Simulation summary

intermetallic Ni2GaBi [Pmc2_1, #26], uniaxial [001] strain of +2.4%, laterally clamped by DFT-PBEsol -> mean nearest-neighbour (NN) spacing 2.460 Å, shortest Bi–neighbor distance in the first coordination shell 2.636 Å, longest Bi–X distance (X = first-shell neighbor) 2.693 Å
intermetallic AuCu5Sn4Bi2 [Cm, #8], (001)-plane biaxial strain: -2.25%, cell clamped out of plane by DFT-r2SCAN -> mean nearest-neighbour (NN) spacing 2.620 Å, shortest Au–neighbor distance in the first coordination shell 2.564 Å, longest Au–X distance (X = first-shell neighbor) 2.984 Å
chromium titanium niobium nitride CrTiNbN3 [P3m1, #156], (0001)-plane biaxial strain: -3%, cell clamped out of plane by DFT-PBEsol -> mean nearest-neighbour (NN) spacing 2.044 Å, shortest N–neighbor distance in the first coordination shell 2.003 Å, longest N–X distance (X = first-shell neighbor) 2.155 Å
GeSb2Te4, sheet, +1% uniaxial strain along a shortest lattice vector by DFT-PBE -> mean nearest-neighbour (NN) spacing 2.981 Å, separation of the outermost nuclei along the surface normal 11.09 Å, shortest Ge–neighbor distance in the first coordination shell 2.829 Å, longest Ge–X distance (X = first-shell neighbor) 2.843 Å, in-plane strain perpendicular to the loading direction -0.237 %
GeSn3Si2N8 [C2, #5], (001)-plane biaxial strain: +1.5%, cell clamped out of plane by DFT-PBEsol -> mean nearest-neighbour (NN) spacing 1.826 Å, shortest Sn–neighbor distance in the first coordination shell 2.024 Å, longest Sn–X distance (X = first-shell neighbor) 2.080 Å
vanadium antimonide V3Sb [Pm-3n, #223], constrained to the Ti3Sb lattice by DFT-PBE -> mean nearest-neighbour (NN) spacing 2.687 Å, average of the 14 shortest interatomic distances from the V site 3.033 Å
La2Y2N3F3 [Pm, #6], uniaxial [001] strain of +1.6%, laterally clamped by DFT-PBE -> mean nearest-neighbour (NN) spacing 2.340 Å, shortest F–neighbor distance in the first coordination shell 2.303 Å, longest F–X distance (X = first-shell neighbor) 3.140 Å
intermetallic IrRu [R-3m, #166], constrained to the IrCo lattice by DFT-PBEsol -> mean nearest-neighbour (NN) spacing 2.568 Å, average of the 12 shortest interatomic distances from the Ru site 2.602 Å
hafnium tungsten titanium oxide Hf2WTiO8 [Pm, #6], (001)-plane biaxial strain: -2.4%, cell clamped out of plane by DFT-PBEsol -> mean nearest-neighbour (NN) spacing 1.966 Å, shortest W–neighbor distance in the first coordination shell 1.896 Å, longest W–X distance (X = first-shell neighbor) 2.022 Å
SnO [R-3m], on the lattice of NiO by DFT-PBE -> mean nearest-neighbour (NN) spacing 2.096 Å, average of the 6 shortest interatomic distances from the Sn site 2.096 Å
8H-silicon carbide [P6_3mc, #186], (0001)-plane biaxial strain: +1.5%, cell clamped out of plane by DFT-PBE -> mean nearest-neighbour (NN) spacing 1.909 Å, shortest C–neighbor distance in the first coordination shell 1.907 Å, longest C–X distance (X = first-shell neighbor) 1.923 Å
Ga2PAs [P-4m2, #115], constrained to the Al2PAs lattice by DFT-PBE -> mean nearest-neighbour (NN) spacing 2.425 Å, average of the 4 shortest interatomic distances from the Ga site 2.433 Å
MgZnSi2O6 [Cm, #8], uniaxial [010] strain of +2%, laterally clamped by DFT-PBEsol -> mean nearest-neighbour (NN) spacing 1.713 Å, shortest Si–neighbor distance in the first coordination shell 1.606 Å, longest Si–X distance (X = first-shell neighbor) 1.714 Å
rutile titanium dioxide [P4_2/mnm, #136], sheared by +1.5% between the [100] and [001] axes by DFT-PBEsol -> mean nearest-neighbour (NN) spacing 1.939 Å, shortest Ti–neighbor distance in the first coordination shell 1.939 Å, longest Ti–X distance (X = first-shell neighbor) 1.978 Å
Rb4P3Br3 [Cm, #8], constrained to the K4P3Br3 lattice by DFT-PBE -> mean nearest-neighbour (NN) spacing 2.885 Å, Rb-site bond distance averaged over the first neighbor shell 3.465 Å
GaS, sheet by DFT-PBE -> mean nearest-neighbour (NN) spacing 2.358 Å, separation of the outermost nuclei along the surface normal 4.644 Å, lattice constant a 3.624 Å, average of the 3 shortest interatomic distances from the S site 2.358 Å
tin(II) telluride (SnTe) [R-3m, #166], constrained to the GeTe lattice by DFT-PBEsol -> mean nearest-neighbour (NN) spacing 2.970 Å, average of the 6 shortest interatomic distances from the Sn site 2.970 Å
dimolybdenum nitride (Mo2N) [R-3m, #166], constrained to the Ti2N lattice by DFT-PBEsol -> mean nearest-neighbour (NN) spacing 2.140 Å, average of the 3 shortest interatomic distances from the Mo site 2.140 Å
TiMo3Se4Te4, two-dimensional structure by DFT-PBE -> mean nearest-neighbour (NN) spacing 2.625 Å, separation of the outermost nuclei along the surface normal 3.857 Å, lattice constant a 6.972 Å, average of the 6 shortest interatomic distances from the Mo site 2.681 Å
mercury zinc iodide HgZnI4, two-dimensional structure by DFT-PBEsol -> mean nearest-neighbour (NN) spacing 2.850 Å, separation of the outermost nuclei along the surface normal 3.378 Å, lattice constant a 4.134 Å, cell length b 7.189 Å, average of the 3 shortest interatomic distances from the I site 2.915 Å
PtPdSe2S2, two-dimensional structure, both in-plane lattice constants changed by +0.8% by DFT-PBE -> mean nearest-neighbour (NN) spacing 2.310 Å, shortest S–neighbor distance in the first coordination shell 2.294 Å, longest S–X distance (X = first-shell neighbor) 2.363 Å
sodium iron tin oxide NaFeSn2O6 [C2/c, #15], (001)-plane biaxial strain: +1.6%, cell clamped out of plane by DFT-r2SCAN (remark: not the ground state) -> mean nearest-neighbour (NN) spacing 2.034 Å, shortest Fe–neighbor distance in the first coordination shell 2.023 Å, longest Fe–X distance (X = first-shell neighbor) 2.078 Å
Ga2B4N3P3 [P3m1, #156], constrained to the Al2B4N3P3 lattice by rev-vdW-DF2 (remark: doubtful: a control may not isolate what it is meant to, or may not be quite as described) -> mean nearest-neighbour (NN) spacing 1.844 Å, Ga-site bond distance averaged over the first neighbor shell 1.807 Å
InTaS2Se2 [Pm, #6], (100)-plane biaxial strain: +1%, cell clamped out of plane by PBE+D3(BJ) -> mean nearest-neighbour (NN) spacing 2.527 Å, shortest Ta–neighbor distance in the first coordination shell 2.400 Å, longest Ta–X distance (X = first-shell neighbor) 2.693 Å